Calculated properties

We ran DFT-PBEsol on a copper-for-platinum substitution (site 3 of 3) in Pt5Rh in P4/mmm, no. 123 (1 in 45) and found that its ΔE_sub is -0.20 eV.
We ran mBEEF on a bismuth-for-titanium substitution in gamma-CuTi-type AgTi (1 in 16) (remark: doubtful: it includes the strain energy of another functional's geometry) and found that its ΔE_sub is 0.67 eV.
We ran DFT (LDA) on a carbon-for-nitrogen substitution in Al3NP2 in Imm2, no. 44 (1 in 9) (remark: doubtful: it includes the strain energy of another functional's geometry) and found that its ΔE_sub is 3.46 eV.
When an antimony-for-arsenic substitution in AsCu3S2Se2 in Fmm2, no. 42 (1 in 4) is calculated with hybrid DFT (HSE06), the ΔE_sub is -0.21 eV.
When Zn substituting for Cu in Rh2Cu in P-3m1 (1 in 9) is calculated with hybrid DFT (HSE06), the ΔE_sub is -0.92 eV.
When B substituting for S in Pd3AgS4 in P42/m (1 in 16) is calculated with PET-OMAD-S+D3(BJ) (machine-learned potential), the ΔE_sub is 2.63 eV.
We ran r2SCAN+SOC on a cadmium-for-niobium substitution (site 2 of 2) in monoclinic NbTe2 (1 in 9) (remark: doubtful: it includes the strain energy of another functional's geometry) and found that its ΔE_sub is 1.95 eV.
We ran DFT-PBEsol on Hf substituting for Sr (site 3 of 3) in Sr5CaZn6 in C2/m (1 in 15) (remark: doubtful) and found that its ΔE_sub is 0.59 eV.
We ran PET-OMAD-S (machine-learned potential) on a cadmium-for-palladium substitution in Au2PdSn in I-4m2, no. 119 (1 in 8) and found that its ΔE_sub is 0.41 eV.
When a ruthenium-for-hafnium substitution (4-fold site) in Hf3Si2 in P4/mbm, no. 127 (1 in 24) is calculated with r2SCAN+SOC (remark: doubtful: it includes the strain energy of another functional's geometry), the ΔE_sub is 0.40 eV.
When a rhodium-for-iron substitution (next to 4 Fe and 4 Ge) in inverse Heusler CoFe2Ge (1 in 16) is calculated with DFT (r2SCAN), the ΔE_sub is -1.00 eV.
We ran DFT (r2SCAN) on a niobium-for-aluminum substitution in AlFe in Pm-3m, no. 221 (1 in 16) (remark: doubtful: the cells may be in different spin or electronic states, so their differences needn't come from the stated change) and found that its ΔE_sub is -1.37 eV.
We ran DFT-PBEsol on a platinum-for-vanadium substitution in MgO4V2 in I4_1/amd, no. 141 (1 in 8) (remark: doubtful: the cell isn't fully relaxed) and found that its ΔE_sub is 5.85 eV.
We ran DFT (r2SCAN) on Sb substituting for Ge in CdGePAs in C2 (1 in 10) (remark: doubtful) and found that its ΔE_sub is 1.26 eV.
When Ge substituting for Mo in 3R-MoS2 in R3m (1 in 16) is calculated with PET-OMat-S+D3(BJ) (machine-learned potential), the ΔE_sub is 4.44 eV.
When a silver-for-rhodium substitution in FeInRh2 in Fm-3m, no. 225 (1 in 16) is calculated with PET-OMat-S (machine-learned potential), the ΔE_sub is 1.04 eV.
When a molybdenum-for-tungsten substitution (next to 1 C and 5 N) in CN3NbW3 in Cm, no. 8 (1 in 9) is calculated with r2SCAN+SOC (remark: doubtful: it includes the strain energy of another functional's geometry), the ΔE_sub is -0.48 eV.
We ran DFT-PBEsol on a silver-for-palladium substitution (6-fold site) in AlLuPd in P31m, no. 157 (1 in 9) and found that its ΔE_sub is 1.49 eV.
When a tungsten-for-tantalum substitution in 1:2 ordered perovskite Ba3CaO9Ta2 (1 in 6) is calculated with vdW-DF2 (remark: doubtful: it includes the strain energy of another functional's geometry), the ΔE_sub is 3.50 eV.
When a cobalt-for-palladium substitution (next to 2 Au and 10 Pd) in AuPd7 in Fm-3m, no. 225 (1 in 28) is calculated with hybrid DFT (HSE06) (remark: doubtful), the ΔE_sub is -2.46 eV.
We ran r2SCAN+rVV10+SOC on an indium-for-gold substitution in Au4Cu4Ge in I4/mmm, no. 139 (1 in 12) (remark: doubtful: it includes the strain energy of another functional's geometry) and found that its ΔE_sub is -0.04 eV.
We ran PET-OMat-S (machine-learned potential) on an indium-for-aluminum substitution (site 2 of 3) in AgAl4Au3La2 in C222, no. 21 (1 in 12) and found that its ΔE_sub is 0.57 eV.
When Ga substituting for Pb (site 2 of 7) in Pb7S3Se3Te in P1 (1 in 14) is calculated with DFT (LDA), the ΔE_sub is 0.78 eV.
We ran DFT (r2SCAN) on Se substituting for O in BaBi2O6 in P-31m (1 in 18) and found that its ΔE_sub is 2.05 eV.